| Formula | Space group | Theory | Transverse sound velocity vt of the polycrystalline aggregate [km s⁻¹] | Elastic Debye temperature θD [K] |
|---|---|---|---|---|
| tetragonal IrGe2 | I4/mcm | GGA-PBEsol | 2.305 | 307.6 |
| orthorhombic Pd2Nb3Hf3 | Immm | GGA-PBEsol | 1.705 | 219.0 |
| monoclinic Ac4N2S3 | C2/m | r²SCAN | 2.051 | 223.5 |
| cubic In3HfN4 | Pm-3m | PET-OMAD-S (machine-learned potential) | 3.117 | 445.8 |
| triclinic ordered TiSnTe1.5S0.5Se2 | P1 | GGA-PBEsol | 1.285 | 136.7 |
| orthorhombic Ni2Co2ScMg | Imm2 | PET-OMat-S (machine-learned potential) | 3.184 | 445.3 |
| tetragonal ordered Sr0.5Ca0.5ZnCl4 | I-4 | optB88-vdW | 2.233 | 256.6 |
| triclinic Cd3ZnMg2Se6 | P1 | PET-OMat-S (machine-learned potential) | 1.914 | 211.2 |